First-principles data

| crystal | system | theory | remark | initial-state In 1s binding-energy shift (relative to its element's mean in the defect-free film) [eV] | initial-state In 1s binding-energy shift (relative to the same atom without the defect) [eV] |
|---|---|---|---|---|---|
| amorphous In-Ga-Zn oxide (In:Ga:Zn = 1:2:1) | In atom (bonded to 5 O; 3.29 Å from the defect) at an O vacancy holding one H (charge +1; as H on metal; the missing O was bonded to 1 In and 2 Ga; nearest metals Ga at 1.8 Å, Ga at 2.2 Å, In at 3.3 Å, In at 3.4 Å and Ga at 3.5 Å) | DFT (r2SCAN) | not checked against measurements; a learned potential made the glass; without the cell's charged background, about 0.2 eV higher per unit of positive charge; with the core hole its sign may differ | -0.11 | 0.10 |
| amorphous In-Zn mixed oxide with a molar In-to-Zn ratio of 1:2 | In atom (bonded to 6 O; to 5 O without the defect; 2.52 Å from the defect) at interstitial H (charge -1; as a hydroxyl; nearest metals Zn at 2.2 Å, In at 2.5 Å, Zn at 2.5 Å, Zn at 2.6 Å and Zn at 2.7 Å) | DFT (r2SCAN) | not checked against measurements; a learned potential made the glass; it may ionize in a larger cell; metals trap two of the electrons, and in HSE06 such forms are almost never as stable as charge +1; includes a lasting rearrangement of the glass; without the cell's charged background, about 0.2 eV higher per unit of positive charge; with the core hole its sign may differ | -0.29 | -0.54 |
| amorphous In-Ga-Zn oxide (In:Ga:Zn = 3:1:1) | In atom (neighbours O at 2.04, 2.08, 2.15, 2.32 and 2.37 Å; nearest metal Zn at 3.09 Å; 2.16 Å from the defect) at an O vacancy (charge +2; the missing O was bonded to 4 In; nearest metals In at 2.2 Å, In at 2.4 Å, In at 2.5 Å, In at 2.8 Å and Zn at 3.3 Å) | DFT (r2SCAN) | not checked against measurements; a learned potential made the glass; includes a lasting rearrangement of the glass; without the cell's charged background, about 0.2 eV higher per unit of positive charge; with the core hole its sign may differ | 0.36 | 0.28 |
| amorphous indium gallium zinc oxide with an atomic ratio of In:Ga:Zn = 2:1:2 | In atom (bonded to 5 O; 3.10 Å from the defect) at an O vacancy (charge +2; the missing O was bonded to 1 In, 1 Ga and 1 Zn; nearest metals Zn at 2.7 Å, Zn at 2.7 Å, Ga at 2.8 Å, In at 3.1 Å and Ga at 3.6 Å) | DFT (r2SCAN) | not checked against measurements; a learned potential made the glass; includes a lasting rearrangement of the glass; without the cell's charged background, about 0.2 eV higher per unit of positive charge; with the core hole its sign may differ | 0.46 | 0.01 |